DFT results

With PBEsol (partly with r2SCAN force constants) + T-matrix and Boltzmann transport, we obtain for a Gd_Zn center in ZnInGaO₄ (R3m, #160) (ordered model, q = +1, n_def = 1×10²⁰ cm⁻³, T = 300 K, BTE-RTA without phonon-carrier scattering) (remark: the same calculation in r2SCAN missed its lab check on dopants that give free carriers; the defect's scattering is probably a little low; the real, disordered material conducts heat much less well) a frequency below which phonons contribute 50% of κ_L of 1.3 THz and a MFP at the 50% point of the phonon thermal conductivity accumulation function of 150 nm.

With r2SCAN + T-matrix and Boltzmann transport, we obtain for a P_O center in cubic In₂O₃ (defect charge +3, off-center P resembling an interstitial next to a vacancy, scattering by free carriers excluded, 1e20 defects per cm³, at 300 K within the RTA) (remark: this method missed its lab check on dopants that give free carriers; the defect's scattering is probably a little low) a frequency below which phonons contribute 50% of κ_L of 1.2 THz and a MFP at the 50% point of the phonon thermal conductivity accumulation function of 140 nm.

With r2SCAN + T-matrix and Boltzmann transport, we obtain for an Al_Zn center in zinc-blende ZnSe (F-43m, #216) (charge state +1, free-carrier scattering neglected, defect concentration 1 × 10²⁰ cm⁻³, T = 300 K, RTA) (remark: this method missed its lab check on dopants that give free carriers; the defect's scattering is probably a little low) a frequency below which phonons contribute 50% of κ_L of 1.3 THz and a MFP at the 50% point of the phonon thermal conductivity accumulation function of 130 nm.

Calculations on a Cu_Hf center in monoclinic HfO₂ (P2₁/c, #14) (-2 charge state, 1 unpaired spin, Cu displaced from the lattice site, 1×10²⁰ defects per cm³, at 300 K, within the relaxation time approximation, without phonon-carrier scattering) with HSE06 (partly with r2SCAN force constants) + T-matrix and Boltzmann transport (remark: the same calculation in r2SCAN missed its lab check on dopants that give free carriers; the defect's scattering is probably a little low; leaves out scattering by the defect's spin or reorientation; the host's anharmonic force constants fit less well than usual) yield a frequency below which phonons contribute 50% of κ_L of 2.1 THz and a MFP at the 50% point of the phonon thermal conductivity accumulation function of 35 nm.

Calculations on a Mn_Ga center in monoclinic Ga₂O₃ (octahedral Ga site, neutral, 4 unpaired electrons, 1×10²⁰ cm⁻³, T = 300 K, RTA) with HSE06 (partly with r2SCAN force constants) + T-matrix and Boltzmann transport (remark: the same calculation in r2SCAN missed its lab check; leaves out scattering by the defect's spin or reorientation) yield a frequency below which phonons contribute 50% of κ_L of 2.2 THz and a MFP at the 50% point of the phonon thermal conductivity accumulation function of 74 nm.

With HSE06 (partly with r2SCAN force constants) + T-matrix and Boltzmann transport, we obtain for a La_Si center in 4H-SiC (4H stacking, cubic-like k site of Si, uncharged, 1 unpaired electron, defect density 1×10²⁰ cm⁻³, at 300 K, within the RTA) (remark: the same calculation in r2SCAN missed its lab check; leaves out scattering by the defect's spin or reorientation; from a small supercell, whose images affect the defect strongly; the force constants are rough) a frequency below which phonons contribute 50% of κ_L of 6.2 THz and a MFP at the 50% point of the phonon thermal conductivity accumulation function of 86 nm.

With PBEsol (partly with r2SCAN force constants) + T-matrix and Boltzmann transport, we obtain for a Niᵢ center in rutile SnO₂ (within the relaxation time approximation at 300 K, 1 × 10^20 defects per cm^3, each with charge +2 and 2 unpaired electrons, no scattering by free carriers) (remark: the same calculation in r2SCAN missed its lab check on dopants that give free carriers; the defect's scattering is probably a little low; leaves out scattering by the defect's spin or reorientation) a frequency below which phonons contribute 50% of κ_L of 2.5 THz and a MFP at the 50% point of the phonon thermal conductivity accumulation function of 66 nm.

Calculations on an Au_Zn center in wurtzite ZnO (P6₃mc, #186) (1E20 defects/cm3 of charge +1, Au relaxes away from the ideal site, no phonon scattering by carriers, single-mode RTA, 300 K) with r2SCAN + T-matrix and Boltzmann transport (remark: this method missed its lab check on dopants that give free carriers; the defect's scattering is probably a little low; sensitive to a small gap between the defect's levels) yield a frequency below which phonons contribute 50% of κ_L of 2.4 THz and a MFP at the 50% point of the phonon thermal conductivity accumulation function of 37 nm.

With PBEsol (partly with r2SCAN force constants) + T-matrix and Boltzmann transport, we obtain for a substitutional Bi impurity at the Al site in alpha-Al2O3 (defect charge +2, conc. 1E20 cm-3, temp. 300 K, relaxation-time approx., w/o free-carrier scattering) (remark: the same calculation in r2SCAN missed its lab check on dopants that give free carriers; the defect's scattering is probably a little low; may not be converged in the phonon mesh) a frequency below which phonons contribute 50% of κ_L of 5.4 THz and a MFP at the 50% point of the phonon thermal conductivity accumulation function of 24 nm.

With HSE06 (partly with r2SCAN force constants) + T-matrix and Boltzmann transport, we obtain for a B_Si center in β-Si₃N₄ (RTA solution at 300 K, charge-neutral centers with 1 unpaired electron, N_def = 1×10^20 cm^-3) (remark: the same calculation in r2SCAN missed its lab check; leaves out scattering by the defect's spin or reorientation; this method makes the pure crystal's conductivity far too high) a frequency below which phonons contribute 50% of κ_L of 4.1 THz and a MFP at the 50% point of the phonon thermal conductivity accumulation function of 350 nm.

Calculations on a Ti_Al center in AlSb (F-43m, #216) (within the relaxation time approximation at 300 K, 1 × 10^20 defects per cm^3, each with charge -1 and 2 unpaired electrons, no scattering by free carriers) with r2SCAN + T-matrix and Boltzmann transport (remark: this method missed its lab check on dopants that give free carriers; the defect's scattering is probably a little low; leaves out scattering by the defect's spin or reorientation) yield a frequency below which phonons contribute 50% of κ_L of 1.5 THz and a MFP at the 50% point of the phonon thermal conductivity accumulation function of 230 nm.